First-principles data

When an oxygen-on-nitrogen antisite defect adjacent to a vacancy on the nitrogen sublattice in sinoite (Si<sub>2</sub>N<sub>2</sub>O) (charge +1, spin 1/2, about C1 symmetry) is calculated with r²SCAN on HSE06 geometries (remark: this charge is never the stable one), the sum of N atomic spin populations is 0.17 electrons, the sum of O atomic spin populations is 0.14 electrons and the sum of Si atomic spin populations is 0.69 electrons.
When the etch step (*Si)SiF3 + H2O(g) → *SiH + SiF3(OH)(g) (H2O breaking the last Si-Si back bond; once the site has reacted with 2 F2) on Si(100)-(2×1), with one F on each dimer atom (1.18 nm² cell) is calculated with HSE06-D3(BJ)//r²SCAN+rVV10 (remark: not checked against measurements; may include the relief of strain in an etched pit), the energy of the separated products relative to the separated reactants is -1.10 eV, the reaction energy from separated reactants to adsorbed products is -1.58 eV and the desorption energy E<sub>des</sub> of the volatile product is 0.47 eV.
When a C atom (in C2H6N; bonded to 3 H and N; one of 2 alike) of the adsorbed product of the step Hf(NMe2)4 → Hf(NMe2)3* + NMe2* on bare W(110) surface (coverage 0.88 per nm²) is calculated with r²SCAN on r²SCAN+rVV10 geometries (remark: the product may have lower forms), the ground-state Bader charge of C is 0.37 e, the Bader charge on C in the core-hole state, including the charge of the hole is -0.79 e, the gain in QTAIM electron population of the adsorbate due to the core hole (exaggerates the charge transfer) is 0.59 and the range of initial-state C 1s core-level shifts among like atoms (max − min) is 0.20 eV.
When gaseous AlH(nPr) (name: hydrido(propyl)aluminium) is calculated with ωB97M-V without VV10//ωB97X-D3(BJ) (remark: not checked against measurements), the mean static electronic polarizability ⟨α⟩ is 12.0 Å³.
We ran r²SCAN+rVV10 on hydroxylated monoclinic ZrO2(-111), with 4.5 bridging OH per nm², after adsorbing 1.5 HCl per nm² (1.33 nm² cell) (remark: a rebuilt layer, which a real surface needn't reach) and found that its avg. Bader partial charge prior to modification, surface Zr binding 1 added Cl is 2.67 e, its average Bader charge on surface Zr atoms with 1 added Cl, after surface modification is 2.65 e, its mean interatomic distance, prior to modification, along the Zr–O back bonds that stay intact, for surface Zr binding 1 added Cl is 2.177 angstrom and its average length of the unbroken Zr–O back bonds after surface modification, for surface Zr atoms with 1 added Cl attached is 2.160 angstrom.
When carbon substituting for silicon adjacent to a native oxygen interstitial in alpha-quartz SiO<sub>2</sub> (#154) (charge 0, C1 symmetry) is calculated with RPBE at r²SCAN's lattice, the average distance between the defect C atom and 4 neighboring O atoms is 1.401 angstrom and the d(O–C) (4th shortest bond at the defect) is 1.419 angstrom.
When iron on a zirconium site at an I2-type (0001) stacking fault in Zr (#194) is calculated with r2SCAN meta-GGA (remark: this method missed its lab check), the change in fault energy per 1% of sites, estimated for a dilute random solid solution is -9.1 mJ/m².
We ran r²SCAN+rVV10//rev-vdW-DF2 on the reaction Rh(CH2CHCH2)3* → Rh(CH2CHCH2)2(CH2CHCH)* + H* on Rh(111) precovered with 5.7 NH per nm² (1.57 nm² cell) (remark: the same calculation in rev-vdW-DF2 missed its lab check on clean surfaces' barriers; the barrier may be too low, as DFT didn't follow the whole path; DFT didn't follow the whole path; the slab's lower magnetic state isn't used; it binds differently on the clean surface) and found that its difference in gas-referenced transition-state energy between the covered and clean surfaces (covered − clean) is 0.82 eV.
When layered hexagonal AlN with buckling suppressed by constraint (stress-free) is calculated with r²SCAN+rVV10, the mean net Bader charge of Al is 2.53 e and the mean net Bader charge of N is -2.53 e.
We ran r²SCAN+rVV10 on rev-vdW-DF2 geometries on an ordered monolayer of the thiol C12H23F3S (R-SH → RS* + H*, R = 12,12,12-trifluorododecyl, H* on a surface anion) on clean α-Al<sub>2</sub>O<sub>3</sub>(0001) surface (remark: not checked against measurements; a small difference, which magnifies errors; at one density or more, includes a rearrangement of the surface; at one density or more, a surface atom has sunk, which raises the work function, and another form may be as low) and found that its ΔE<sub>rxn</sub> per additional molecule for a coverage change from 3.41 to 3.83 nm⁻² (exothermic if negative) is -2.2 eV.
We ran harmonic transition-state theory on rev-vdW-DF2 on the reaction HCOOH* → HCO* + OH* on Ru(10-15) precovered with 0.6 cymene per nm² (1.69 nm² cell, cymene: p-cymene) (remark: this method missed its lab check on clean surfaces' barriers; an adsorbed state may be short-lived; the search may have missed a lower arrangement of the layer) and found that its log10 of the forward rate constant in s⁻¹ at 200 °C is 8.0, its log10 of the forward rate constant in s⁻¹ at 300 °C is 9.0 and its log10 of the forward rate constant in s⁻¹ at 400 °C is 9.6.
When the isolated neutral P–Y diatomic system (lowest electronic state found, head-on collision, by centre-of-mass energy) is calculated with scalar-relativistic CCSD(T) (remark: not checked against measurements; less sure, as one determinant describes the pair poorly), the r<sub>min</sub> at 30 eV is 1.319 angstrom.
When the reaction Al* + 3 F* + HI(g) → Al vacancy + AlF2I(g) + HF(g) at a top Al atom (originally bonded to 5 F) on amorphous-state AlF<sub>3</sub> (1.39 nm² cell) is calculated with RPBE//r²SCAN+rVV10 (remark: r2SCAN+rVV10 missed its lab check on which materials etch; one site of one small amorphous model), the overall ΔE per removed atom is 2.70 eV.
When tetragonal (P42/nmc) HfO2 with Sn on 6.25% of the cation sites (stress-free, one quasi-random Hf30Sn2O64 cell) is calculated with r²SCAN+rVV10 (remark: this method missed its lab check), the energy referenced to the polar Pca21 structure is 73.8 meV per formula unit.
We ran harmonic transition-state theory on rev-vdW-DF2 on the surface reaction Al(CH<sub>3</sub>)I_ads → AlI_ads + CH<sub>3</sub>_ads over Mo(110) (remark: this method missed its lab check on barriers; no saddle, as the path falls straight to the products) and found that its log10 k<sub>b</sub> (s⁻¹ per site, unit coverages) at 300 °C is 3.4.
When nickel in an interstitial position in cubic CaF<sub>2</sub> is calculated with r2SCAN meta-GGA (remark: a lower state may be missing; the guest may have taken a host atom's site), the number of unpaired electrons in the -1 charge state is 1 and the Ni local moment for q = -1 (PAW sphere) is 0.65 μ_B.
When an O atom (neighbours Ga at 1.83 Å (which has 4 O), In at 2.12 Å (4 O), In at 2.18 Å (6 O); 4.22 Å from the defect) at an O vacancy holding one H (charge 0; as H on metal; the missing O was bonded to 1 In, 1 Ga and 1 Zn; nearest metals Zn at 1.9 Å, Ga at 1.9 Å, In at 2.2 Å, Ga at 3.3 Å and Ga at 3.8 Å) in amorphous 3:2:1 indium-gallium-zinc oxide is calculated with HSE06 on r²SCAN geometries (remark: not checked against measurements; a learned potential made the glass; this form is never the stable one in HSE06), the A<sub>iso</sub>(¹⁷O) is -84.0 MHz, the ¹⁷O hyperfine coupling A<sub>xx</sub> (smallest-magnitude principal value) is -69.0 MHz, the principal value of A(¹⁷O) with the second-largest magnitude is -69.0 MHz and the ¹⁷O hyperfine principal value (largest in magnitude) is -114 MHz.
When an In atom (with a share of the trapped electrons; neighbours O at 2.05, 2.19, 2.28 and 2.57 Å; nearest metal Ga at 2.56 Å; 3.24 Å from the defect) at interstitial H (charge -1; as a hydroxyl; nearest metals In at 2.7 Å, In at 2.7 Å, In at 2.7 Å, Ga at 2.8 Å and In at 3.2 Å) in amorphous In-Ga oxide (In:Ga = 3:1) is calculated with LAK on r²SCAN geometries (remark: such values missed their lab check, which had only other elements; a learned potential made the glass; metals trap two of the electrons, and in HSE06 such forms are almost never as stable as charge +1; includes a lasting rearrangement of the glass), the indium-115 quadrupolar coupling C_Q is -529 MHz and the η<sub>Q</sub> is 0.21.
We ran LAK + Landauer transport on a slab of Ta-terminated rocksalt TaN(111) (3 atomic layers) sandwiched between two C11b MoSi<sub>2</sub>(110) electrodes (listed from the bottom up, matched at 3:7:3 surface cells, strained by up to 3.3%, each crystal's close-packed rows turned from the last one's by 19° then 19°) (remark: the same calculation in r2SCAN missed its lab check on sharp joins of pure metals; an idealized interface; sensitive to the cell, as the crystal has few channels) and found that its resistance-area product is 19.1 fΩ m², its ⟨R⟩, average electron reflection probability is 67.2 % and its ballistic Landauer conductance per unit area is 0.03514 ×10¹⁵ S/m².
We ran ωB97M-V without VV10//ωB97X-D3(BJ) on gaseous Ti(SiH3)(OMe)3 (name: trimethoxo(silyl)titanium) (remark: not checked against measurements) and found that its mean static electronic polarizability ⟨α⟩ is 19.2 Å³.
We ran ωB97M-V/SMD//B3LYP-D4 on the aqueous cleavage of the Si-Br bond of SiH(SiH3)2-Br (a cluster model of silicon after a halogen's etch) by water (helped by HF) (3 further explicit waters, etchant at 1 mol/L, associative path) (remark: this method missed its lab check; the change with temperature is unreliable; rough, as its top isn't a saddle) and found that its Gibbs free energy barrier at 80 °C (largest rise from the reactants or any preceding minimum) is 40.8 kJ/mol and its lg(k/s⁻¹) per bond from Eyring theory at 80 °C and c(etchant) = 1 mol/L is 6.8.
When the dissociation of adsorbed SiHI into adsorbed SiI and adsorbed H on the Si-terminated (021) surface of C49-TiSi<sub>2</sub> (indexed with a < c < b) is calculated with harmonic transition-state theory on RPBE//rev-vdW-DF2, the log10 of the forward rate constant in s⁻¹ at 200 °C is 10.7, the log10 of the forward rate constant in s⁻¹ at 300 °C is 11.2, the log10 of the forward rate constant in s⁻¹ at 400 °C is 11.5 and the log10 k<sub>b</sub> (s⁻¹ per site, unit coverages) at 300 °C is 6.9.
We ran rev-vdW-DF2 on the reaction Al(CH3CH(CH2)CH3)3(g) + Co(CH2CHCH2)(CO)3(g) → CoAl(s) + 3 CH3C(CH2)CH3(g) + 3/2 C2H2(g) + 3 CO(g) + 5/2 H2(g) (remark: this method missed its lab check, putting depositions too far uphill) and found that its ΔE<sub>elec</sub> of reaction is 6.83 eV, its Gibbs free energy of reaction at 200 °C and 1 bar partial pressure of each gas is 0.46 eV, its Gibbs free energy of reaction at 300 °C and 1 bar partial pressure of each gas is -0.67 eV and its Gibbs free energy of reaction at 400 °C and 1 bar partial pressure of each gas is -1.81 eV.
When an In atom (neighbours O at 2.10, 2.17, 2.20, 2.20 and 2.48 Å; nearest metal Ga at 2.93 Å; 1.89 Å from the defect) at an O vacancy (charge +1; the missing O was bonded to 2 In and 1 Ga; nearest metals Ga at 1.7 Å, In at 1.9 Å, In at 2.4 Å, Zn at 3.2 Å and Zn at 3.3 Å) in a-InGaZnO<sub>4</sub> cooled at a rate of 3 × 10¹² K/s is calculated with LAK on r²SCAN geometries (remark: not checked against measurements; a learned potential made the glass; the isotropic part lacks core polarization; this form is never the stable one in HSE06), the ¹¹⁵In isotropic hyperfine coupling constant is 962 MHz, the ¹¹⁵In hyperfine coupling tensor principal component (smallest in magnitude) is 900 MHz, the middle eigenvalue of the In-115 hyperfine matrix (ordered by magnitude) is 904 MHz and the largest-magnitude principal value of the ¹¹⁵In hyperfine tensor is 1082 MHz.
We ran DFT-LDA on polar orthorhombic (Pca21) ZrO2 with Al on 6.25% of the cation sites, compensating vacancies on 1.56% of the O sites and uncompensated vacancies on 1.56% of the O sites (stress-free, one quasi-random Zr30Al2O62 cell, single domain, axis 1 the long one and 3 along the polarization as counted from fluorite) (remark: not checked against measurements) and found that its stiffness tensor element c<sub>44</sub> is 73 GPa, its stiffness tensor element c<sub>55</sub> is 67 GPa and its stiffness tensor element c<sub>66</sub> is 110 GPa.
When a Ga atom (with a share of the trapped electrons; neighbours O at 1.92, 1.94 and 1.96 Å; nearest metal In at 2.74 Å; 1.7 Å from the defect) at an O vacancy holding one H (charge -1; as H on metal; the missing O was bonded to 1 In and 2 Ga; nearest metals Ga at 1.7 Å, In at 1.8 Å, Ga at 2.3 Å, Ga at 3.2 Å and Ga at 3.3 Å) in amorphous 1:4:1 indium-gallium-zinc oxide is calculated with HSE06 on r²SCAN geometries (remark: such values missed their lab check; a learned potential made the glass; metals trap two of the electrons, and in HSE06 such forms are almost never as stable as charge +1), the C_Q(⁷¹Ga) is 24.4 MHz and the η<sub>Q</sub> is 0.59.
We ran transition-state theory with Eckart tunneling on CCSD(T)//ωB97X-D3(BJ) on the gas-phase silylation AlH(CH3)2 + SiHCl3 → Al(SiCl3)(CH3)2 + H2 (remark: not checked against measurements) and found that its log10(k<sub>∞</sub>/cm³ molecule⁻¹ s⁻¹) at 100 °C is -29.3, its log10(k<sub>∞</sub>/cm³ molecule⁻¹ s⁻¹) at 200 °C is -26.3, its log10(k<sub>∞</sub>/cm³ molecule⁻¹ s⁻¹) at 300 °C is -24.3 and its log10(k<sub>∞</sub>/cm³ molecule⁻¹ s⁻¹) at 400 °C is -22.8.
When HfCp(NMe2)3 adsorbed on hydroxylated rutile SnO2(110), with 4.7 terminal OH and 4.7 bridging OH per nm² (coverage 0.78 per nm², intact) is calculated with r²SCAN+rVV10 (remark: the gap nearly closes, so it's sensitive to the cell and method; at best metastable, as a reacted form is lower in r2SCAN+rVV10), the shortest H-bond distance r(H···N), surface O-H donor is 2.02 angstrom, the maximum adsorption-induced Hf–C bond length change is -0.048 angstrom, the maximum adsorption-induced Hf–N bond length change is 0.032 angstrom and the maximum adsorption-induced C–N bond length change is 0.014 angstrom.
We ran HSE06-D3(BJ)//r²SCAN+rVV10 on the reaction AsH3(g) → AsH2* + H* (dissociative adsorption) at the two atoms of one dimer (bare Ge and bare Ge) on clean Si(001) 2×1 (2.36 nm² cell) (remark: r2SCAN+rVV10 missed its lab check on barriers) and found that its E<sub>TS</sub> − E(separated reactants) is -0.24 eV and its barrier for the reverse reaction is 1.71 eV.
We ran PBEsol ΔSCF on r²SCAN+rVV10 geometries on an O atom (in C2CoNO3; bonded to C; one of 2 alike) of reacted Co(CO)3(NO) (split into C2CoNO3 (on Co and Si) and CO (on Co)) on clean CoSi<sub>2</sub>(111) surface with Si–Co–Si trilayer termination (coverage 0.91 per nm²) (remark: not checked against measurements; other products may be lower) and found that its chemical shift of the oxygen 1s binding energy relative to oxygen bonded to carbon in Co(CO)<sub>3</sub>(NO) vapour, corrected by adding the work function of the adsorbate-free surface is -2.17 eV.
We ran r2SCAN meta-GGA on WSi<sub>2</sub> (tungsten silicide) (#139) (C11b structure, in tension along [101], other stresses relaxed) and found that its tensile Cauchy stress σ at a strain of 1% is 5.23 GPa, its tensile Cauchy stress σ at a strain of 2.5% is 12.4 GPa, its tensile Cauchy stress σ at a strain of 5% is 22.4 GPa, its tensile Cauchy stress σ at a strain of 7.5% is 29.9 GPa and its tensile Cauchy stress σ at a strain of 10% is 35.2 GPa.
We ran B2GP-PLYP-D3(BJ)//ωB97X-D3(BJ) on the gas-phase dissociative electron attachment e⁻ + MoCp2(OH)2 → MoCp2(OH) + OH⁻ (remark: not checked against measurements) and found that its minimum energy thermochemically required for the reaction at 0 K is 1.33 eV.